Simulation summary

Experiment gives Cu2O (cubic, Pn-3m) a formation enthalpy of -168.6 kJ/mol, or -0.5825 eV/atom. At the DFT (PBEsol) level, Cu2O (Cmcm) shows a ΔEf of -0.29 eV/atom.

At the rev-vdW-DF2 level, tetragonal RhAl8 (I4/mmm, tetragonal) (remark: doubtful: it includes the strain energy of another functional's geometry) shows a ΔEf of -0.21 eV/atom.

At the HSE06 hybrid DFT level, ScGaSi2O7 (C2) shows a ΔEf of -2.91 eV/atom.

According to r2SCAN meta-GGA, tetragonal TaNi7As2 (I4/mmm, tetragonal) has a ΔEf of -0.24 eV/atom.

According to r2SCAN meta-GGA, hexagonal BaGa2O4 (P6322, hexagonal) has a ΔEf of -2.43 eV/atom.

According to OFR2, orthorhombic Y3RhPd2In2Sn (Amm2, orthorhombic) (remark: doubtful: it includes the strain energy of another functional's geometry) has a ΔEf of -0.88 eV/atom.

At the DFT (PBEsol) level, Ca4Pt2Pd (R-3m) shows a ΔEf of -0.73 eV/atom.

At the rev-vdW-DF2 level, monoclinic Nb2Mo3Se10 (Cm, monoclinic) (remark: doubtful: it includes the strain energy of another functional's geometry) shows a ΔEf of -0.74 eV/atom.